## PaLaO4 in I41/amd, #141
DFT (r2SCAN) results
rigidity modulus: 55 GPa
tensile modulus: 152 GPa